Calculated properties

Within r2SCAN+DMFT on the frontier bands at 600 K, paramagnetic, O$_2$V [Pbcn] (bands: r2scan, kelvin: 600) is found to have a paramagnet's lasting local moment along one axis by DMFT on the frontier bands of 0.9 μB.
Within r2SCAN+DMFT on the frontier bands at 600 K, paramagnetic, Li$_2$O$_6$RuTa [Pc] (bands: r2scan, kelvin: 600) is found to have a paramagnet's lasting local moment along one axis by DMFT on the frontier bands of 2.9 μB.